{"formula": "ferroelectric lithium tantalate", "sg": "No. 161", "case": "under an applied pressure of 10 GPa", "xc": "r²SCANh", "computed minimum vertical band gap [eV]": 5.445, "experimental value": "LiTaO3 (R3c) at ambient pressure: smallest direct gap = 4.9 eV (298 K)"}